r2SCAN meta-GGA predicts that a Ga atom (bonded to 5 O; 3.72 Å from the defect) at an O vacancy holding one H (charge +1; as H on metal; the missing O was bonded to 2 Ga and 1 Zn; nearest metals Ga at 1.8 Å, Zn at 2.0 Å, Ga at 2.8 Å, In at 2.9 Å and In at 3.4 Å) in amorphous InGaZnO4 (remark: not checked against measurements; a learned potential made the glass; includes a lasting rearrangement of the glass; without the cell's charged background, about 0.2 eV higher per unit of positive charge; with the core hole its sign may differ) has a Ga 1s XPS binding energy shift (initial-state approximation) referenced to the mean of all Ga sites in the defect-free film of 0.07 eV and an initial-state contribution to the Ga 1s binding energy shift, referenced to the same atom with no defect present of 0.02 eV.
r2SCAN meta-GGA gives a Ga atom (bonded to 5 O; 3.77 Å from the defect) at an O vacancy holding one H (charge -1; as H on metal; the missing O was bonded to 2 In, 1 Ga and 1 Zn; nearest metals In at 2.0 Å, In at 2.2 Å, Ga at 2.2 Å, Zn at 2.3 Å and Ga at 3.5 Å) in amorphous mixed oxide of indium, gallium and zinc in the atomic proportions 1:3:2 (remark: not checked against measurements; a learned potential made the glass; metals trap two of the electrons, and in HSE06 such forms are almost never as stable as charge +1; without the cell's charged background, about 0.2 eV higher per unit of positive charge; with the core hole its sign may differ) a Ga 1s XPS binding energy shift (initial-state approximation) referenced to the mean of all Ga sites in the defect-free film of 0.34 eV and an initial-state contribution to the Ga 1s binding energy shift, referenced to the same atom with no defect present of 0.00 eV.
r2SCAN meta-GGA gives a Ga atom (bonded to 4 O; 3.79 Å from the defect) at an O vacancy (charge +2; the missing O was bonded to 2 Ga; nearest metals Ga at 2.4 Å, Ga at 2.7 Å, Ga at 3.0 Å, Ga at 3.3 Å and Ga at 3.5 Å) in amorphous Ga2O3 (remark: not checked against measurements; a learned potential made the glass; without the cell's charged background, about 0.2 eV higher per unit of positive charge; with the core hole its sign may differ) a Ga 1s XPS binding energy shift (initial-state approximation) referenced to the mean of all Ga sites in the defect-free film of 0.24 eV and an initial-state contribution to the Ga 1s binding energy shift, referenced to the same atom with no defect present of 0.12 eV.